DFT results

Within r²SCAN, CN5Ta6 in P-31m is found to have a N(E) within ~0.4 eV of EF of 0.255 states/eV per atom. AgGeS2Se in C2/m was studied in rVV10, where its N(E) within ~0.4 eV of EF equals 0.422 states/eV per atom. In2Al2N3As in Pm was studied in r²SCAN-L, where its N(E) within ~0.4 eV of EF equals 0.127 states/eV per atom. Within optB88-vdW, Ir2La2Ni in C2/m is found to have a N(E) within ~0.4 eV of EF of 0.666 states/eV per atom. PtRh in R-3m was studied in optB88-vdW, where its N(E) within ~0.4 eV of EF equals 1.650 states/eV per atom. ScAg4 in I4/m was studied in r²SCAN, where its N(E) within ~0.4 eV of EF equals 0.333 states/eV per atom and its highest phonon frequency at q = 0 for the cell used in the calculation equals 211.9 cm⁻¹. Within LDA, Ge5S2Se6Te2 in P3m1 is found to have a N(E) within ~0.4 eV of EF of 0.472 states/eV per atom. AlRu in P4/mmm was studied in HSE06, where its N(E) within ~0.4 eV of EF equals 0.625 states/eV per atom.